First-principles data

When the N_O-H complex near the amorphous Al$_2$O$_3$/bixbyite In$_2$O$_3$(001) interface (in bixbyite In$_2$O$_3$, 2.5 Å from interface 1) is calculated with r2SCAN meta-GGA (remark: one site in one model; shallow levels aren't counted; the passivant doesn't stay bonded at the defect; its depth differs with its charge), the stable charge with the Fermi level at the VBM of bixbyite In2O3 is 4 e and the stable charge with the Fermi level at the CBM of bixbyite In2O3 is 0.00 e.